Calculated properties

| Compound | Symmetry | System | Functional | Remark | Result |
|---|---|---|---|---|---|
| amorphous InGaZnO_x (In/Ga/Zn molar ratio 2/3/1) | - | In atom (bonded to 5 O and 1 H; to 6 O without the defect; 1.86 Å from the defect) at an O vacancy holding one H (charge -1; as H on metal; the missing O was bonded to 2 In and 1 Ga; nearest metals Ga at 1.8 Å, In at 2.2 Å, In at 2.2 Å, Ga at 3.4 Å and In at 3.5 Å) | HSE06 on r²SCAN geometries | such values missed their lab check, which had only other elements; a learned potential made the glass; it may ionize in a larger cell; metals trap two of the electrons, and in HSE06 such forms are almost never as stable as charge +1; includes a lasting rearrangement of the glass | C_Q (e²qQ/h) of ¹¹⁵In -219 MHz |
| β-Si3N4(0001) surface with OH and NH densities of 6.0 and 6.0 nm⁻², respectively | - | MoCl5 adsorbed on a full inhibitor layer of (dimethylamino)trimethylsilane (bound by SiMe3(NMe2) + H* → SiC3H9* + C2H7N; 2.0 per nm²), 1.50 nm² cell | HSE06-D3(BJ)//r²SCAN+rVV10 | not checked against measurements; the slab has a lower form | molecular adsorption energy (negative if bound) -0.58 eV |
| gas-phase reaction BH3(PH3) → BH3 + PH3 | - | - | ωB97M-V//PBE0-D3(BJ) | this method missed its lab check | bond dissociation enthalpy, ΔH_298 94.4 kJ/mol; G(products) − G(reactants) at 298 K and 1 bar 53 kJ/mol; G(products) − G(reactants) at 500 K and 1 bar 25 kJ/mol; G(products) − G(reactants) at 700 K and 1 bar -3 kJ/mol |
| Co | P63/mmc | cleavage through a sheet of Y on Co sites in the (0001) plane, 4.78 Y per nm² or 1 per 4 primitive cells of the plane, neutral cell, cut between atomic planes 1.98 Å apart | PBEsol | - | traction at a rigid opening displacement of 2.2 Å 5.92 GPa |
| non-crystalline In-Ga oxide of metal composition In:Ga = 3:1 | - | O atom (bonded to 4 In; to 3 In without the defect; 2.70 Å from the defect) at an O vacancy holding one H (charge +1; as H on metal; the missing O was bonded to 3 In; nearest metals In at 2.0 Å, In at 2.1 Å, In at 2.2 Å, In at 3.7 Å and In at 3.7 Å) | LAK on r²SCAN geometries | such values missed their lab check; a learned potential made the glass | oxygen-17 quadrupolar coupling C_Q 1.60 MHz |
| rearranged, initially bare monoclinic HfO2(001) surface in which 2.8 O atoms per nm² have each been replaced by 2 Br | - | reaction O(surface) + 2 HBr(g) → 2 Br(surface) + H2O(g), 1.05 nm² cell | RPBE//r²SCAN+rVV10 | not checked against measurements; a rebuilt layer, which a real surface needn't reach | coverage-averaged reaction energy, 0 → this coverage -0.91 eV; interval-averaged reaction energy (coverage from 0.9/nm² to the current coverage) -0.35 eV |
| Al on the Hf sublattice at the 180° domain boundary on (010) in polar orthorhombic Hf0.5Zr0.5O2 (Pca2_1, No. 29) | - | with the tetragonal pattern kept and the polar layers in register, cations ordered in planes that alternate along c, at -2% biaxial strain across the polar axis, charge -1, defect at (0, 0, 0) of the non-polar parent's cell, one defect per 53 Å² of wall | r²SCAN on r²SCAN+rVV10 geometries | not checked against measurements; the periodic cell distorts the wall's potential step; uncorrected for its images' field, which can attract the wall | absolute energy difference between the two domains 0.017 eV |
| gaseous [Al(NMe2)3]2 | - | name: tris(dimethylamido)aluminium dimer | ωB97X-D3(BJ) | - | zero point energy (ZPE) 13.659 eV |
| isolated neutral Sb–Ta diatomic system | - | lowest electronic state found, relative to the separate atoms | scalar-relativistic r²SCAN | not checked against measurements; lacks spin-orbit coupling, which matters here | interaction potential at an internuclear distance of 1.8 Å 8.017 eV; interaction potential at an internuclear distance of 2 Å 0.890 eV; interaction potential at an internuclear distance of 2.2 Å -2.099 eV; interaction potential at an internuclear distance of 2.4 Å -2.999 eV |
| 6-cation-layer unsupported (001) slab of anatase TiO2 (space group I41/amd) | - | 2×2 cell, with 3 × (O replaced by NH) on each face per 57 Å² cell | r²SCAN+rVV10 | not checked against measurements | mean bond length of surface oxygen with 3 cation neighbours 1.95 Å; mean Bader charge q_B of μ_3-O at the surface -1.21 e |
| aqueous equilibrium [SiF(OH)4]⁻ ⇌ [SiO2F(OH)]²⁻ + H2O + H⁺ | - | - | LC-ωPBE-D3(BJ)/SMD//B3LYP-D4 with no outer waters and a literature proton hydration energy | the same calculation in ωB97M-V/SMD missed its lab check; the method's mean absolute error on like measurements is 4.1 log units | pK_a at 25 °C 23.8 |
| fluorite-type nickel disilicide | - | point defect Cr_{Ni} | PBEsol | not checked against measurements | change in defect formation energy at -1.5% volumetric strain under hydrostatic deformation -40 meV; change in defect formation energy at +1.5% volumetric strain under hydrostatic deformation 39 meV; change in defect formation energy at -2% biaxial strain in the (001) plane 43 meV; change in defect formation energy at +2% biaxial strain in the (001) plane 92 meV; change in defect formation energy at -1% strain under uniaxial stress along [100] 4 meV; change in defect formation energy at +1% strain under uniaxial stress along [100] 12 meV |